{"formula": "AlGaP₂", "sg": "P4̄m2, tetragonal", "xc": "GFN1-xTB (tight binding)", "highest zone-centre vibration of the computed cell [cm⁻¹]": 381.9}